| Formula | Space group | Case | Method | Remark | Result |
|---|---|---|---|---|---|
| In<sub>2</sub>GaAlN<sub>4</sub> (010) | Cm | 5.0 Å thick layer | HSE06@PBE | - | computed energy gap 1.68 eV |
| Zn<sub>4</sub>Si<sub>3</sub>GeN<sub>8</sub> | P1 | - | GLLB-SC | - | electron band mass 0.31 m_0 |
| Ti2SiGe | P21/m | Zr substituting for Ti (site 1 of 4), 1 in 16 | DFT-r2SCAN | - | average DOS within approximately ±0.4 eV of the Fermi level 0.414 states/eV per atom |
| InAl<sub>2</sub>N<sub>3</sub> | P3m1 | neutral V<sub>In</sub> defect (site 1 of 2), 36 atoms per supercell | DFT-PBE | doubtful: the moment doesn't fit the electron count, so bands are partly filled on this k-mesh | net magnetic moment of the simulation cell (spin only) 2.598 μB; max. atomic spin moment m<sub>s</sub> 0.914 μB |
| In<sub>2</sub>BAs<sub>3</sub> | P3m1 | Sn<sub>B</sub> defect, +3% biaxial strain in the (0001) plane (indexed on the ordered cell), 1 in 4 | revPBE | doubtful: the cells may differ in a second way, such as a distortion that only some of them made, so their differences needn't come from the stated change | average DOS within approximately ±0.4 eV of the Fermi level 0.112 states/eV per atom |
| SnNbVS<sub>6</sub> | Cm | 2D form, 2-layer | rev-vdW-DF2 | - | net magnetization 0.10 Bohr magnetons per atom |
| CaI2 | Pnnm | (001) surface, 9.1 Å film | HSE06@PBE | - | computed minimum vertical band gap 4.804 eV |
| ordered In<sub>0.5</sub>Ga<sub>0.5</sub>Se | P6<sub>3</sub>mc | 2D form, 3-layer | HSE06@PBE | - | computed energy gap 1.36 eV |